DFT results

monoclinic Rb₂AgHCl₆ (P2₁/c, no. 14)
functional: r2SCAN+rVV10
principal EFG component V_zz at the Rb site: 2.54 ×10²¹ V/m²
asymmetry parameter of the electric field gradient at Rb: 0.46
Rb quadrupolar coupling constant C_Q (absolute value): 8.19 MHz
highest NQR transition frequency for Rb: 4.24 MHz
principal EFG component V_zz at the Ag site: -3.59 ×10²¹ V/m²
asymmetry parameter of the electric field gradient at Ag: 0.37

Ti4Sn2N (Pbam)
functional: r2SCAN
principal EFG component V_zz at the Sn site: -18.1 ×10²¹ V/m²
asymmetry parameter of the electric field gradient at Sn: 0.50
principal EFG component V_zz at the N site: -1.05 ×10²¹ V/m²
asymmetry parameter of the electric field gradient at N: 0.32
N quadrupolar coupling constant C_Q (absolute value): 0.517 MHz
highest NQR transition frequency for N: 0.429 MHz

monoclinic TlLaSiSe₄ (P2₁, no. 4)
functional: r2SCAN+rVV10
principal EFG component V_zz at the Si site: -0.97 ×10²¹ V/m²
asymmetry parameter of the electric field gradient at Si: 0.51

RbBiSn2Cl8 (P-1)
functional: r2SCAN+rVV10
principal EFG component V_zz at the Rb site: -5.11 ×10²¹ V/m²
asymmetry parameter of the electric field gradient at Rb: 0.36
Rb quadrupolar coupling constant C_Q (absolute value): 16.5 MHz
highest NQR transition frequency for Rb: 8.43 MHz
principal EFG component V_zz at the Bi site: -11.8 ×10²¹ V/m²
asymmetry parameter of the electric field gradient at Bi: 0.57

tetragonal Ti₄FeCu (P4/mmm, no. 123)
functional: r2SCAN
principal EFG component V_zz at the Fe site: 0.90 ×10²¹ V/m²
asymmetry parameter of the electric field gradient at Fe: 0.00
principal EFG component V_zz at the Cu site: -3.69 ×10²¹ V/m²
asymmetry parameter of the electric field gradient at Cu: 0.00
Cu quadrupolar coupling constant C_Q (absolute value): 19.6 MHz
highest NQR transition frequency for Cu: 9.82 MHz

monoclinic CuIn₂Se₂S₂ (C2, no. 5)
functional: r2SCAN+rVV10
principal EFG component V_zz at the Cu site: -4.65 ×10²¹ V/m²
asymmetry parameter of the electric field gradient at Cu: 0.25
Cu quadrupolar coupling constant C_Q (absolute value): 24.7 MHz
highest NQR transition frequency for Cu: 12.5 MHz
principal EFG component V_zz at the Se site: -14.0 ×10²¹ V/m²
asymmetry parameter of the electric field gradient at Se: 0.31

TlNbOBr4 (C2)
functional: r2SCAN+rVV10
principal EFG component V_zz at the O site: -1.98 ×10²¹ V/m²
asymmetry parameter of the electric field gradient at O: 0.14
O quadrupolar coupling constant C_Q (absolute value): 1.23 MHz
highest NQR transition frequency for O: 0.367 MHz

Ba3Mn2V4O14F2 (C2/m)
functional: r2SCAN+U
principal EFG component V_zz at the Mn site: -2.96 ×10²¹ V/m²
asymmetry parameter of the electric field gradient at Mn: 0.82
Mn quadrupolar coupling constant C_Q (absolute value): 23.6 MHz
highest NQR transition frequency for Mn: 6.43 MHz
principal EFG component V_zz at the F site: 2.42 ×10²¹ V/m²
asymmetry parameter of the electric field gradient at F: 0.42

trigonal Ba₃LaSn₂O₉ (P-3m1, no. 164)
functional: r2SCAN
principal EFG component V_zz at the La site: -10.1 ×10²¹ V/m²
asymmetry parameter of the electric field gradient at La: 0.00
La quadrupolar coupling constant C_Q (absolute value): 50.2 MHz
highest NQR transition frequency for La: 10.8 MHz
principal EFG component V_zz at the Sn site: 2.47 ×10²¹ V/m²
asymmetry parameter of the electric field gradient at Sn: 0.00

LiBiB2O5 (C2/c)
functional: r2SCAN
principal EFG component V_zz at the Li site: 0.24 ×10²¹ V/m²
asymmetry parameter of the electric field gradient at Li: 0.10
Li quadrupolar coupling constant C_Q (absolute value): 0.228 MHz
highest NQR transition frequency for Li: 0.114 MHz
principal EFG component V_zz at the Bi site: -36.4 ×10²¹ V/m²
asymmetry parameter of the electric field gradient at Bi: 0.56

monoclinic PbPtI₆ (C2/m, no. 12)
functional: r2SCAN+rVV10
principal EFG component V_zz at the Pb site: -8.46 ×10²¹ V/m²
asymmetry parameter of the electric field gradient at Pb: 0.15

orthorhombic CaZn₂ (Imma, no. 74)
functional: r2SCAN
principal EFG component V_zz at the Ca site: 1.06 ×10²¹ V/m²
asymmetry parameter of the electric field gradient at Ca: 0.39
Ca quadrupolar coupling constant C_Q (absolute value): 1.04 MHz
highest NQR transition frequency for Ca: 0.220 MHz
principal EFG component V_zz at the Zn site: 2.38 ×10²¹ V/m²
asymmetry parameter of the electric field gradient at Zn: 0.90

monoclinic Tl₂CaTa₂O₇ (C2/m, no. 12)
functional: r2SCAN+rVV10
principal EFG component V_zz at the Ta site: -18.8 ×10²¹ V/m²
asymmetry parameter of the electric field gradient at Ta: 0.00
Ta quadrupolar coupling constant C_Q (absolute value): 1440 MHz
highest NQR transition frequency for Ta: 309 MHz

orthorhombic ZrRh (Cmcm, no. 63)
functional: r2SCAN
principal EFG component V_zz at the Zr site: 3.82 ×10²¹ V/m²
asymmetry parameter of the electric field gradient at Zr: 0.72
Zr quadrupolar coupling constant C_Q (absolute value): 16.3 MHz
highest NQR transition frequency for Zr: 4.51 MHz
principal EFG component V_zz at the Rh site: -2.71 ×10²¹ V/m²
asymmetry parameter of the electric field gradient at Rh: 0.55

Cs3CaIn2Br9 (P-3m1)
functional: r2SCAN+rVV10
principal EFG component V_zz at the Ca site: 0.12 ×10²¹ V/m²
asymmetry parameter of the electric field gradient at Ca: 0.00
Ca quadrupolar coupling constant C_Q (absolute value): 0.120 MHz
highest NQR transition frequency for Ca: 0.026 MHz
principal EFG component V_zz at the In site: 0.61 ×10²¹ V/m²
asymmetry parameter of the electric field gradient at In: 0.00

GdY2Rh2PdTl3 (Amm2)
functional: r2SCAN
principal EFG component V_zz at the Gd site: 4.68 ×10²¹ V/m²
asymmetry parameter of the electric field gradient at Gd: 0.64
Gd quadrupolar coupling constant C_Q (absolute value): 144 MHz
highest NQR transition frequency for Gd: 76.5 MHz
principal EFG component V_zz at the Y site: 3.29 ×10²¹ V/m²
asymmetry parameter of the electric field gradient at Y: 0.14

rhombohedral Ca₂Pt₃In (R-3m, no. 166)
functional: r2SCAN
principal EFG component V_zz at the Ca site: -0.13 ×10²¹ V/m²
asymmetry parameter of the electric field gradient at Ca: 0.00
Ca quadrupolar coupling constant C_Q (absolute value): 0.130 MHz
highest NQR transition frequency for Ca: 0.028 MHz
principal EFG component V_zz at the In site: -12.4 ×10²¹ V/m²
asymmetry parameter of the electric field gradient at In: 0.00

Ca4ScTa3N8 (R-3m)
functional: r2SCAN
principal EFG component V_zz at the Sc site: 0.81 ×10²¹ V/m²
asymmetry parameter of the electric field gradient at Sc: 0.00
Sc quadrupolar coupling constant C_Q (absolute value): 4.30 MHz
highest NQR transition frequency for Sc: 0.921 MHz
principal EFG component V_zz at the Ta site: 8.97 ×10²¹ V/m²
asymmetry parameter of the electric field gradient at Ta: 0.17

Ti2Fe2CoRhAl2 (P-4m2)
functional: r2SCAN
principal EFG component V_zz at the Ti site: 0.61 ×10²¹ V/m²
asymmetry parameter of the electric field gradient at Ti: 0.93
Ti quadrupolar coupling constant C_Q (absolute value): 3.63 MHz
highest NQR transition frequency for Ti: 0.705 MHz
principal EFG component V_zz at the Co site: -0.58 ×10²¹ V/m²
asymmetry parameter of the electric field gradient at Co: 0.00

4H-BaMnO₃
functional: r2SCAN+U
principal EFG component V_zz at the Mn site: -0.75 ×10²¹ V/m²
asymmetry parameter of the electric field gradient at Mn: 0.00
Mn quadrupolar coupling constant C_Q (absolute value): 6.00 MHz
highest NQR transition frequency for Mn: 1.80 MHz

tetragonal HoRh₂B₂C (I4/mmm, no. 139)
functional: r2SCAN
principal EFG component V_zz at the Rh site: 12.7 ×10²¹ V/m²
asymmetry parameter of the electric field gradient at Rh: 0.00
principal EFG component V_zz at the B site: -1.48 ×10²¹ V/m²
asymmetry parameter of the electric field gradient at B: 0.00
B quadrupolar coupling constant C_Q (absolute value): 1.45 MHz
highest NQR transition frequency for B: 0.727 MHz

orthorhombic Rb₂LiAlSb₂ (Ibam, no. 72)
functional: r2SCAN+rVV10
principal EFG component V_zz at the Sb site: -13.9 ×10²¹ V/m²
asymmetry parameter of the electric field gradient at Sb: 0.10
Sb quadrupolar coupling constant C_Q (absolute value): 183 MHz
highest NQR transition frequency for Sb: 54.8 MHz

tetragonal ScCuAu₄ (P4/mmm, no. 123)
functional: r2SCAN
principal EFG component V_zz at the Sc site: -0.15 ×10²¹ V/m²
asymmetry parameter of the electric field gradient at Sc: 0.00
Sc quadrupolar coupling constant C_Q (absolute value): 0.786 MHz
highest NQR transition frequency for Sc: 0.168 MHz
principal EFG component V_zz at the Cu site: -0.69 ×10²¹ V/m²
asymmetry parameter of the electric field gradient at Cu: 0.00

monoclinic Ba₃Rh₂Zn₄ (C2/m, no. 12)
functional: r2SCAN
principal EFG component V_zz at the Rh site: 4.68 ×10²¹ V/m²
asymmetry parameter of the electric field gradient at Rh: 0.04